First-principles data

Crystal & Symmetry & System & Functional & Remark & Result & experimental value \\
\hline
SnTiTe4 & P2/m & - & HSE06+D3(BJ) & - & calculated E$_{gap}$ 0.00 eV & - \\
6H-lead(II) iodide & - & - & evGW0@r2SCAN & - & calculated E$_{gap}$ 3.41 eV & PbI2 (P-3m1): band gap = 2.3 eV \\
CsAuTe2Se & C2/c & - & PET-OMat-S (machine-learned potential) & - & polycrystalline shear wave velocity 0.871 km s⁻¹; Debye temperature Θ$_{D}$ from the average sound velocity 84.83 K & - \\
ZrV$_{2}$C & Cmcm, No. 63 & - & HISS+SOC & - & calculated E$_{gap}$ 0.00 eV & - \\
CaMg3PAsI2 & Pm & - & LDA & - & E$_{mix}$ (ref. Ca$_{4}$PAsI$_{2}$ and Mg$_{4}$PAsI$_{2}$, both P2/m) -8.809 meV per atom & - \\
LaInSe$_{3}$ & P2$_{1}$/m, No. 11 & lattice fixed to that of YInSe$_{3}$ & PBEsol & - & mean electronic dielectric constant ε$_{∞}$ 7.704; direction-averaged n(0) 2.776 & - \\
AlPOTe$_{2}$Se & P1, No. 1 & - & mBEEF & - & hole effective mass (harmonic mean over directions) 1.120 m_0; E$_{mix}$ (ref. AlPOSe$_{3}$ and AlPOTe$_{3}$, both P1) 7.554 meV per atom & - \\
PdNi2Sn4 & R-3m & at 8 GPa & MACE-MPA-0 (machine-learned potential) & without LO-TO splitting & highest optical phonon frequency at Γ 228 cm-1 & - \\
CaPdAuGa & R3m, No. 160 & - & PBEsol & doubtful: two programs disagree under PBEsol & ρλ figure of merit for basal-plane transport 8.453 10⁻¹⁶ Ω m²; ρ$_{0λ}$ along c 21.33 10⁻¹⁶ Ω m² & - \\
SnO2 & I-42d & - & HSE06 & - & theoretical density 3.584 g/cc; average nearest-neighbor distance 1.934 angstrom; a-axis lattice constant 5.803 angstrom; c 8.293 angstrom; Sn-site bond length averaged over the 4 nearest neighbours 1.934 angstrom & SnO2 (P42/mnm): density = 7 g/cm³ (288 to 298 K) \\
Cd$_{2}$SnSiAs$_{4}$ & I$\bar{4}$2m, No. 121 & - & HSE12s & - & shear modulus (VRH average) 30.91 GPa; E$_{VRH}$ 79.57 GPa; C11 85.77 GPa; C12 49.66 GPa; C13 47.97 GPa; C33 98.95 GPa & - \\
ReRhCoSi & F$\bar{4}$3m, No. 216 & lattice fixed to that of MnRhCoSi & HISS & - & total magnetic moment per atom 1.25 μ_B/atom & - \\
orthorhombic nickel germanide & Pnma, No. 62 & under uniaxial strain of -1% in the [001] direction & r2SCAN & - & lowest Γ-point phonon frequency excluding acoustic modes (imaginary reported as negative) 105.5 cm-1 & - \\
K$_{3}$RbAg$_{2}$Bi$_{2}$ & Pm, No. 6 & - & r2SCAN & - & ΔH$_{f}$ -0.42 eV atom⁻¹ & - \\
CdZn$_{4}$Se$_{2}$Te$_{3}$ & R3m, No. 160 & - & SevenNet-l3i5 (machine-learned potential) & without LO-TO splitting & highest optical phonon frequency at Γ 198 cm-1 & - \\
CaMgPt$_{2}$Al & I$\bar{4}$m2, No. 119 & - & PBEsol & without LO-TO splitting & highest optical phonon frequency at Γ 341 cm-1 & - \\